Crystal, Symmetry, System, Functional, Remark, Result
β-trisilicon tetranitride, "P6₃/m, No. 176", "technetium dopant on a silicon site (TcSi), N↑ − N↓ equivalent to 1 μB at q = 0 and 0 μB at q = -1", HISS, -, mass-weighted displacement ΔQ between the charge states (0/-1) 1.38 amu^½ Å; largest displacement of an atom between the charge states (0/-1) 0.11 Å
alpha-aluminium oxide, -, "silver dopant on an aluminum site (AgAl), N↑ − N↓ equivalent to 1 μB at q = -1 and 0 μB at q = -2", DD-r2SCAN, -, mass-weighted displacement ΔQ between the charge states (-1/-2) 3.90 amu^½ Å; largest displacement of an atom between the charge states (-1/-2) 0.34 Å
carbon, "Fd3̄m, No. 227", "cadmium substitutional (CdC), N↑ − N↓ equivalent to 3 μB at q = +1 and 2 μB at q = 0", r²SCAN, -, mass-weighted displacement ΔQ between the charge states (+1/0) 0.61 amu^½ Å; largest displacement of an atom between the charge states (+1/0) 0.04 Å
m-hafnium dioxide, -, "complex formed by a lanthanum dopant on a hafnium site and a zirconium dopant on a hafnium site (LaHf–ZrHf), N↑ − N↓ equivalent to 1 μB at q = 0 and 0 μB at q = -1", DD-r2SCAN, -, mass-weighted displacement ΔQ between the charge states (0/-1) 3.67 amu^½ Å; largest displacement of an atom between the charge states (0/-1) 0.25 Å
gallium(III) arsenide, -, "copper dopant on a gallium site (CuGa), N↑ − N↓ equivalent to 1 μB at q = -1 and 0 μB at q = -2", r²SCAN, -, mass-weighted displacement ΔQ between the charge states (-1/-2) 1.55 amu^½ Å; largest displacement of an atom between the charge states (-1/-2) 0.05 Å
4H-carborundum, -, "complex formed by a silicon-on-carbon antisite defect and a vacancy on the carbon sublattice (SiC–VC), C_k–C_k site pair, M(q = -1) = 1 μ_B, M(q = -2) = 0 μ_B", HSE06, the same atoms are lower as another defect; it has rearranged away from the named sites, mass-weighted displacement ΔQ between the charge states (-1/-2) 6.71 amu^½ Å; largest displacement of an atom between the charge states (-1/-2) 1.14 Å
elemental silicon, -, "complex formed by a gold substitutional and interstitial chromium (Au_Si–Crᵢ), N↑ − N↓ equivalent to 3 μB at q = 0 and 4 μB at q = -1", r²SCAN, one charge would lose its carrier to a band, mass-weighted displacement ΔQ between the charge states (0/-1) 1.62 amu^½ Å; largest displacement of an atom between the charge states (0/-1) 0.08 Å
cubic indium sesquioxide, -, "complex formed by a nitrogen dopant on an oxygen site and interstitial hydrogen (N_O–Hᵢ), total magnetic moment 1 μB for q = +1 and 0 μB for q = 0, metastable configuration at q = +1", r²SCAN, one charge is never the lowest (negative U), mass-weighted displacement ΔQ between the charge states (+1/0) 1.95 amu^½ Å; largest displacement of an atom between the charge states (+1/0) 0.15 Å
low quartz (silicon dioxide), -, "complex formed by a vacancy on the oxygen sublattice and interstitial hydrogen (V_O–Hᵢ), N↑ − N↓ equivalent to 0 μB at q = +3 and 1 μB at q = +2", HSE06, one charge is never the lowest (negative U); the pair isn't bound at some charges; an unsure charge correction, mass-weighted displacement ΔQ between the charge states (+3/+2) 4.97 amu^½ Å; largest displacement of an atom between the charge states (+3/+2) 0.59 Å
Mg_In near the a-HfO₂/a-In₃GaZn₂O₈ interface, -, "layer: amorphous In₃GaZn₂O₈, distance from interface 2: 1.1 Å, bonded atoms: 6 O", HSE06, one site in one model; the glass itself may hold the carrier; involves a charge at which the stack's own anions bond to each other; not converged with the cell's size; this method missed its lab check; includes rebonding, mass-weighted displacement ΔQ between the charge states (+1/-1) 14.8 amu^½ Å
monoclinic ZrO2, P21/c, "Mn on Zr's site, net spin 4 μB at charge +1 and 3 μB at charge 0", HSE06, the spin is unsure, mass-weighted displacement ΔQ between the charge states (+1/0) 2.69 amu^½ Å; largest displacement of an atom between the charge states (+1/0) 0.18 Å
2H-WS2, P63/mmc, "vacancy of W, net spin 2 μB at charge -2 and 1 μB at charge -3", r²SCAN, the spin is unsure; one charge would lose its carrier to a band; an unsure charge correction, mass-weighted displacement ΔQ between the charge states (-2/-3) 1.27 amu^½ Å; largest displacement of an atom between the charge states (-2/-3) 0.05 Å
H interstitial near the amorphous HfO₂/amorphous In₂O₃ interface, -, "on the a-In₂O₃ side, 4.9 Å from interface 1, bonds: 1 O at charge +1, 1 In at charge -1", HSE06, one site in one model; one charge is only metastable; this method missed its lab check; includes rebonding, mass-weighted displacement ΔQ between the charge states (+1/-1) 14.4 amu^½ Å
indium gallium zinc oxide, "P2/m, No. 10", "complex formed by an aluminum dopant on a zinc site and a vacancy on the zinc sublattice (AlZn–VZn), cation-ordered cell, M = 1 μB at charge 0, M = 0 μB at charge -1", HISS, one charge is never the lowest (negative U), mass-weighted displacement ΔQ between the charge states (0/-1) 3.98 amu^½ Å; largest displacement of an atom between the charge states (0/-1) 0.27 Å
sinoite (disilicon dinitride oxide), -, "germanium dopant on a silicon site (GeSi), N↑ − N↓ equivalent to 1 μB at q = -1 and 0 μB at q = -2", HISS, one charge is never the lowest (negative U); it has rearranged away from the named sites; the same atoms are lower as another defect, mass-weighted displacement ΔQ between the charge states (-1/-2) 10.34 amu^½ Å; largest displacement of an atom between the charge states (-1/-2) 1.13 Å
O vacancy defect near the interface of an amorphous SiO₂ film with a β-Ga₂O₃(010) substrate, -, "layer: amorphous SiO₂, distance from interface 1: 4.3 Å, bonded atoms: 2 Si", HSE06, one site in one model; a nearby site is lower; a lower state of another sort isn't counted; not converged with the cell's size; this method missed its lab check; includes rebonding, mass-weighted displacement ΔQ between the charge states (+2/0) 19.5 amu^½ Å
In-site vacancy near the interface of Al₂O₃ atop In-terminated InP(001), -, "d = 0.2 Å from interface 1 on the InP side, upper InP (001) face with cation termination contacting Al₂O₃, 3×O + 2×P coordination", HSE06, one site in one model; one charge is only metastable; the defect moves or rebonds away from this site; includes a wider rearrangement of the stack; this method missed its lab check; includes rebonding, mass-weighted displacement ΔQ between the charge states (+3/+2) 20.4 amu^½ Å
gallium(III) nitride, -, "complex formed by an indium dopant on a gallium site and a nitrogen self-interstitial (In_Ga–Nᵢ), total magnetic moment 2 μB for q = +1 and 1 μB for q = 0, metastable configuration at q = 0", HSE06, the pair isn't bound at some charges, mass-weighted displacement ΔQ between the charge states (+1/0) 3.42 amu^½ Å; largest displacement of an atom between the charge states (+1/0) 0.46 Å
β-Ga2O3, C2/m, "Ca on Ga's site next to a vacancy of Ga, on the Ga site with 4 O neighbours at a mean 1.84 Å and the Ga site with 4 O neighbours at a mean 1.84 Å, net spin 4 μB at charge +2 and 3 μB at charge +1, in a metastable form at charge +1", HSE06, it has rearranged away from the named sites; one charge is never the lowest (negative U); the same atoms are lower as another defect; the spin is unsure, mass-weighted displacement ΔQ between the charge states (+2/+1) 2.59 amu^½ Å; largest displacement of an atom between the charge states (+2/+1) 0.18 Å
interstitial oxygen near the Si(001)/SiO₂ interface (model 3), -, "2.4 Å from interface 1 in a-SiO₂, bonded to 2 Si for q = 0 and to 2 Si for q = -2", HSE06, one site in one model; the defect moves or rebonds away from this site; its depth differs with its charge; this method missed its lab check; includes rebonding, mass-weighted displacement ΔQ between the charge states (-1/-2) 6.6 amu^½ Å
cuprite (dicopper oxide), -, "chlorine dopant on an oxygen site (ClO), total magnetic moment 1 μB for q = 0 and 0 μB for q = -1, metastable configuration at q = -1", HISS, it has rearranged away from the named sites; one charge is never the lowest (negative U), mass-weighted displacement ΔQ between the charge states (0/-1) 4.29 amu^½ Å; largest displacement of an atom between the charge states (0/-1) 0.43 Å
hafnium zirconate, "Pc, No. 7", "complex formed by a scandium dopant on a hafnium site and a vacancy on the oxygen sublattice (ScHf–VO), O site, 2 Hf + 1 Zr neighbours at a mean 2.11 Å, net moment 1 μB at charge -2 and 0 μB at charge -3, metastable form at charge -2", r²SCAN, the pair isn't bound at some charges, mass-weighted displacement ΔQ between the charge states (-2/-3) 4.90 amu^½ Å; largest displacement of an atom between the charge states (-2/-3) 0.50 Å
zinc-blende GaP, F-43m, "vacancy of Ga, net spin 1 μB at charge -2 and 0 μB at charge -3", r²SCAN, -, mass-weighted displacement ΔQ between the charge states (-2/-3) 2.23 amu^½ Å; largest displacement of an atom between the charge states (-2/-3) 0.17 Å
arsenic on the gallium site near the interface of Al₂O₃ on cation-terminated In₀.₅Ga₀.₅As(001), -, "d = 0.6 Å from interface 1 on the In₀.₅Ga₀.₅As side, upper In₀.₅Ga₀.₅As (001) face with cation termination contacting Al₂O₃, 2×As + 2×O coordination", HSE06, one site in one model; one charge is only metastable; not converged with the cell's size; this method missed its lab check; includes rebonding, mass-weighted displacement ΔQ between the charge states (0/-2) 17.1 amu^½ Å